First-principles data

At the GAM level, a (110) slab of ScAuAg intermetallic (~7 Å thick, outermost Ag replaced by Pd) (remark: doubtful) shows a density of states within about 0.2 eV of the Fermi level of 0.673 states/eV per atom. According to HSE, the (10-10) surface of Ti2ZnN in P63/mmc (10.3 Å film) has a density of states within about 0.2 eV of the Fermi level of 0.386 states/eV per atom. According to HSEsol+SOC, Ta2AlC MAX phase in P63/mmc has a density of states within about 0.2 eV of the Fermi level of 0.305 states/eV per atom. According to HSE, ThCr2Si2-type TbFe2Ge2 in I4/mmm (remark: doubtful: the run may have ended in a false, metastable or unconverged electronic or spin state) has a density of states within about 0.2 eV of the Fermi level of 0.886 states/eV per atom, a spin polarisation near the Fermi level of -72.79 % and a largest spin moment on one atom of 6.073 μB. At the r²SCAN+D3(BJ) level, the (010) face of Mg5Rh6Sn intermetallic in Cmmm (slab thickness = 13.1 Å) (remark: doubtful) shows a density of states within about 0.2 eV of the Fermi level of 0.481 states/eV per atom. At the HSE level, the (0001) face of YPt2Pd3 intermetallic in R-3m (slab thickness = 21.1 Å) shows a density of states within about 0.2 eV of the Fermi level of 0.405 states/eV per atom. At the r²SCAN+D3(BJ)-ATM level, the (100) face of Sc2Se (scandium selenide) in Pnma (slab thickness = 10.8 Å) shows a density of states within about 0.2 eV of the Fermi level of 0.940 states/eV per atom. According to r²SCAN, the (100) face of CaRhNiSi2 (calcium rhodium nickel silicide) in I-4m2 (slab thickness = 7.9 Å) has a density of states within about 0.2 eV of the Fermi level of 0.642 states/eV per atom.